DFT results

LAK on r²SCAN geometries gives a Ga atom (bonded to 4 O; 3.56 Å from the defect) at interstitial H (charge -1; as H on metal; nearest metals Zn at 1.6 Å, Zn at 1.7 Å, Ga at 2.7 Å, Zn at 3.1 Å and In at 3.1 Å) in low-density a-InGaZnO4 model with ρ = 5.24 g·cm⁻³ (remark: such values missed their lab check; a learned potential made the glass; usually not the lowest form at this charge) a ⁷¹Ga NMR quadrupolar coupling parameter C_Q of 11.2 MHz.